Computed values

Q: What does r2SCAN+rVV10 give for CoCp(CO)2 adsorbed on fluorinated α-Al2O3(0001), with 15.3 bridging F per nm² (0.73 intact molecules per nm²)?
A: The shortest nonbonded distance from adsorbate H to surface F is 2.52 Å, the largest change in Co-C bond length on adsorption is 0.024 Å and the largest change in C-C bond length on adsorption is 0.013 Å.